Q: What does PET-OMAD-S (machine-learned potential) give for 3R-InCuO<sub>2</sub>?
A: The bulk modulus is 132 GPa.